First-principles data

Calculations on an interstitial chlorine impurity just beneath the (111) face of copper (2.0 Cl atoms/nm², lowest-energy site 2.15–4.3 Å below the surface) with RPBE on rescaled rev-vdW-DF2 geometries (remark: the same calculation in rev-vdW-DF2 missed its lab check on pure metals; a whole plane shifted sideways, so it may depend on the slab's size; metastable, as a structure with a displaced host atom lies lower) yield a Cl absorption energy relative to gas-phase HCl − ½ H2 (negative = exothermic) of 3.92 eV and an E − E(Cl on surface) of 4.66 eV. Calculations on subsurface interstitial F under the Al-terminated γ-TiAl(110) surface (indices of the four-atom cell, 1.5 F atoms/nm², most stable site 2.15 to 5 Å deep) with BEEF-vdW on rescaled rev-vdW-DF2 geometries (remark: the same calculation in rev-vdW-DF2 missed its lab check on pure metals) yield a F absorption energy relative to gas-phase HF − ½ H2 (negative = exothermic) of 1.08 eV and an E − E(F on surface) of 2.63 eV. Calculations on subsurface interstitial F under the Si-terminated TaSi2(10-12) surface (1.0 F atoms/nm², most stable site up to 2.15 Å deep) with rev-vdW-DF2 (remark: this method missed its lab check on pure metals; a host atom moved far off its site) yield a F absorption energy relative to gas-phase HF − ½ H2 (negative = exothermic) of 1.86 eV and an E − E(F on surface) of 3.06 eV. With BEEF-vdW on rescaled rev-vdW-DF2 geometries, we obtain for subsurface interstitial O under the Ru(0001) surface (1.7 O atoms/nm², most stable site up to 2.15 Å deep) (remark: the same calculation in rev-vdW-DF2 missed its lab check on pure metals) an absorption energy (O referenced to gas-phase H2O − H2, negative = exothermic) of 3.08 eV and an E − E(O on surface) of 3.53 eV. With RPBE on rescaled rev-vdW-DF2 geometries, we obtain for subsurface interstitial B under the ferromagnetic Co(0001) surface (2.1 B atoms/nm², lowest-energy site 2.15–4.3 Å below the surface) (remark: the same calculation in rev-vdW-DF2 missed its lab check on pure metals) an incorporation energy of B with μ_B = E(BH3) − 3/2 E(H2) (gas-phase molecules, negative when exothermic) of -0.16 eV and an E − E(B on surface) of -0.06 eV. Calculations on subsurface interstitial O under the Pd(100) surface (1.6 O atoms/nm², most stable site 2.15 to 4.3 Å deep) with r2SCAN+rVV10 on rescaled rev-vdW-DF2 geometries (remark: the same calculation in rev-vdW-DF2 missed its lab check on pure metals) yield an absorption energy (O referenced to gas-phase H2O − H2, negative = exothermic) of 2.76 eV and an E − E(O on surface) of 1.83 eV. Calculations on an interstitial hydrogen impurity just beneath the (111) face of platinum (H: 2.1 at./nm², strongest-binding site ≤ 2.15 Å deep) with rev-vdW-DF2 (remark: this method missed its lab check on pure metals) yield a hydrogen absorption energy E_abs referenced to gas-phase 1/2 H2 (negative values are exothermic) of 0.35 eV and an E − E(H on surface) of 0.85 eV. Calculations on subsurface interstitial H under the Rh(110) surface (1.6 H atoms/nm², most stable site up to 2.15 Å deep) with RPBE on rescaled rev-vdW-DF2 geometries (remark: the same calculation in rev-vdW-DF2 missed its lab check on pure metals) yield a hydrogen absorption energy E_abs referenced to gas-phase 1/2 H2 (negative values are exothermic) of 0.36 eV and an E − E(H on surface) of 0.63 eV. With r2SCAN+rVV10 on rescaled rev-vdW-DF2 geometries, we obtain for subsurface interstitial O under the Si-terminated tetragonal MoSi2(112) surface (1.2 O atoms/nm², most stable site 2.15 to 4.3 Å deep) (remark: the same calculation in rev-vdW-DF2 missed its lab check on pure metals) an absorption energy (O referenced to gas-phase H2O − H2, negative = exothermic) of 2.79 eV and an E − E(O on surface) of 3.79 eV. Calculations on subsurface Si_i beneath Al/Sc-terminated Al3Sc(111) (1.1 Si atoms/nm², lowest-energy site 2.15–4.3 Å below the surface) with BEEF-vdW on rescaled rev-vdW-DF2 geometries (remark: the same calculation in rev-vdW-DF2 missed its lab check on pure metals; a host atom moved far off its site; metastable, as a structure with a displaced host atom lies over 1 eV lower) yield an absorption energy (Si taken from solid Si, negative if exothermic) of 2.05 eV and an E − E(Si on surface) of 2.34 eV. With r2SCAN+rVV10 on rescaled rev-vdW-DF2 geometries, we obtain for an interstitial sulfur impurity just beneath the (111) face of iridium (1.7 S atoms/nm², lowest-energy site 2.15–4.3 Å below the surface) (remark: the same calculation in rev-vdW-DF2 missed its lab check on pure metals; a host atom moved far off its site) an absorption energy (S referenced to gas-phase H2S − H2, negative = exothermic) of 4.53 eV and an E − E(S on surface) of 6.96 eV.